When a complex of a B-on-Si substitution and a H interstitial defect (B_Si–H_i) in 4H-SiC (P6_3mc, No. 186) (minimum-energy configuration at every charge state) is calculated with HSE06 (remark: not checked against measurements), the E(0/-) - E_VBM is 3.08 eV, the shift per unit pressure of the (0/-1) defect level measured from the valence band edge, E_T − E_V is 6 meV/GPa and the pressure coefficient of the (0/-1) transition level relative to the conduction band, as depth below the CBM is -3 meV/GPa.
We ran DD-RSH-CAM on a Ru-on-Hf substitution (Ru_Hf) in m-HfO2 (remark: less sure for a partly filled d or f shell) and found that its E(+/0) - E_VBM is 2.32 eV, its E_CBM - E(+/0) is 4.47 eV, its E(0/-) - E_VBM is 3.27 eV, its E_CBM - E(0/-) is 3.52 eV, its E(-/2-) - E_VBM is 4.76 eV and its E_CBM - E(-/2-) is 2.02 eV.